Calculated properties

Crystal & Space group & Case & Functional & Remark & Result \\
\hline
Cl_O in amorphous In-Ga-Zn-O (In:Ga:Zn = 2:1:1) & - & at the position of a host O atom formerly bound to In (2.02 Å), In (2.06 Å) and In (2.12 Å) & hybrid DFT (HSE06) & a learned potential made the glass; not checked against measurements; one site in one model & ΔE for filling V_O with ½Cl$_2$ (q = 0 → +1, E$_F$ = E$_{CBM}$, negative if favorable) -0.77 eV \\
reaction CH2C(CH2)NC* → CH2CCH2* + CN* on Ni-terminated δ-Ni2Si(100) (axes b < a < c) precovered with 7.6 Si per nm² & - & A = 1.05 nm² & optB88-vdW//rev-vdW-DF2 & not checked against measurements & reaction energy for separately adsorbed reactants and products 0.23 eV \\
zinc-blende gallium arsenide & - & Mn-on-Ga substitution, charge -1, spin 5/2, about Td symmetry, nucleus: Ga with 4 As at 2.45 to 2.46 Å, 6.93 Å from the atom with the most spin, mean of 12 alike & PBEsol on HSE06 geometries & - & spin-up minus spin-down electron count in the atom's Voronoi cell 0.000 electrons \\
a Si vacancy near the interface of nitrided SiO2 on the polar faces of 4H-SiC & - & 3.8 Å into the 4H-SiC from interface 2, the C face, (000-1), of 4H-SiC against nitrided SiO2, at a site bonded to 4 C & hybrid DFT (HSE06) & one site in one model; this method missed its lab check & defect level (-2/-3) above E$_V$ of a-SiO$_2$ 5.14 eV; thermodynamic transition level (-2/-3), energy below the conduction band minimum of amorphous SiO$_2$ 2.33 eV \\
4H-silicon carbide & P6$_3$mc & Ir in an interstitial position, 4H polytype, charge -1, atom: Ir with 4 C at 2.02 to 2.24 Å and 6 Si at 2.15 to 2.59 Å, part of the defect & PBEsol ΔSCF on r²SCAN geometries & such values missed their lab check, which had only other elements; the frozen core may make Ir's shifts too large & Ir 4f core-level binding energy shift relative to substitutional Ir on the Si site in charge state +1 -2.33 eV \\
amorphous In-Ga-Zn-O (In:Ga:Zn = 3:2:1) & - & Zn atom (bonded to 4 O; 2.47 Å from the defect) at interstitial H (charge -1; as a hydroxyl; nearest metals Zn at 2.2 Å, Zn at 2.4 Å, Zn at 2.5 Å, In at 3.0 Å and In at 3.1 Å) & DFT (r2SCAN) & such values missed their lab check; a learned potential made the glass; the structure isn't a minimum in HSE06; it may ionize in a larger cell; metals trap two of the electrons, and in HSE06 such forms are almost never as stable as charge +1 & electric quadrupole interaction constant C_Q(⁶⁷Zn) 36.8 MHz; EFG asymmetry parameter η 0.31 \\
a shorted capacitor of wurtzite Al0.67Sc0.33N (0001) between Mo(110) electrodes & - & 8 cation planes thick, ordered alloy with zigzag chains of the rarer cation, bcc Mo strained to fit the film, abrupt single-domain model, with Al in place of all the outermost cations at its top interface, polarized away from the top interface, at the interface that the polarization points toward & r²SCAN+rVV10 & not checked against measurements & density of atomic contacts across the interface between film-side Sc and electrode-side Mo 16.9 per nm²; smallest interatomic separation between film-side Sc and electrode-side Mo 2.79 Å; average Sc(film)–Mo(electrode) contact distance 3.46 Å \\
Os & P63/mmc & in shear on (0001) along [2-1-10], other stresses relaxed & RPBE & not checked against measurements; in r2SCAN an instability sets in before the peak & engineering shear strain γ$_m$ corresponding to the stress maximum 15.4 % \\
fluorinated wurtzite ZnO(10-10), with 11.9 F per nm² & - & Cl atom (bonded to Hf; Cl-Hf 2.41 Å) of intact adsorbed HfCl4, coverage 0.75 per nm² & PBEsol ΔSCF on r²SCAN+rVV10 geometries & not checked against measurements; the surface is metastable, as it has a lower form; at best metastable, as a reacted form is lower; a bond of the surface opens & Cl 2p3/2 binding energy shift relative to Cl bonded to Hf in gas-phase HfCl$_4$ -0.65 eV \\
oxygen interstitial (O_i) in a-In-Ga-Zn-O with In:Ga:Zn = 2:1:2 & - & at a site where it rests at charge 0 as a peroxide ion, with O bonded to Zn at 1.99 Å, Zn at 2.05 Å, and O bonded to Ga at 2.10 Å, In at 2.24 Å, Zn at 2.25 Å, Fermi level at the conduction band minimum, against ½O2 & DFT (r2SCAN) & a learned potential made the glass; not checked against measurements, and a related check on crystals missed; one site in one model & energy of formation for charge state -2 -0.67 eV \\
parallel two-layer GaS with the top layer sliding from BccB to CaaC over an AbbA bottom layer & - & ε$_{xx}$ = ε$_{yy}$ = -4%, atomic planes listed from the bottom, A/B/C for anions and a/b/c for cations & DFT (LDA) & not checked against measurements & lattice parameter fixed to that of the isolated monolayer at the same strain 3.391 Å; change in electrostatic potential difference across the slab (vacuum above minus vacuum below) 45.9 mV; switchable vertical polarization in 2D (half the absolute difference in areal dipole density between the two states) 0.203 pC/m; energy barrier to lateral sliding of the layers 10.15 meV per unit cell; interlayer sliding barrier per unit area 1.019 meV/Å^2; τ$_{max}$ for interlayer sliding 265 MPa \\
GaF$_3$(01$\bar{1}$2) at its fivefold site & - & ligand transfer F* + BCl3 → Cl* + BFCl2, which hands Cl to a top Ga atom (originally bonded to 5 F), cell area 2.01 nm² & HSE06-D3(BJ)//r²SCAN+rVV10 & not checked against measurements; the ligand ends on another atom & reaction energy from the strongest-bound state located to the separated products 1.09 eV \\
fluorinated ($\bar{1}$11) facet of m-HfO$_2$ carrying 18.3 F per square nanometre & - & reaction Hf(CO)* + 4 F* → Hf vacancy + HfF4(CO)(g) at a top Hf atom (originally bonded to 6 F; already out on the surface, 6.3 Å from its lattice site), with surface reconstruction, 1.31 nm² surface cell & RPBE//r²SCAN+rVV10 & not checked against measurements; a state may be metastable; the surface has many rebuilt forms, and lower ones may exist; the surface is metastable, as it has a lower form & desorption energy (E$_{des}$) of the etch product 0.44 eV \\
a-In$_2$O$_3$ & - & In atom (bonded to 5 O; to 6 O without the defect; 2.12 Å from the defect) at an O vacancy (charge 0; the missing O was bonded to 4 In; nearest metals In at 2.0 Å, In at 2.1 Å, In at 2.3 Å, In at 2.8 Å and In at 3.4 Å) & DFT (r2SCAN) & such values missed their lab check, which had only other elements; a learned potential made the glass; the structure isn't a minimum in HSE06; it may ionize in a larger cell & nuclear quadrupole interaction constant C_Q(¹¹⁵In) -103 MHz; EFG asymmetry parameter η 0.42 \\
gaseous guan & - & name: the neutral radical of the N,N'-diisopropyl-2-dimethylamidoguanidinato ligand & G0W0@ωB97X-D3(BJ)//ωB97X-D3(BJ) & not checked against measurements & E$_B$ of occupied level 31 (numbered from the HOMO, degenerate levels grouped) 29.8 eV \\
gas-phase Si(CH$_3$)$_3$(N(CH$_3$)$_2$) + HBr ⟶ SiBr(CH$_3$)$_3$ + HN(CH$_3$)$_2$ & - & - & PW6B95-D3(BJ)//ωB97X-D3(BJ) & - & enthalpy change from reactants to products at 298 K -55.3 kJ mol⁻¹ \\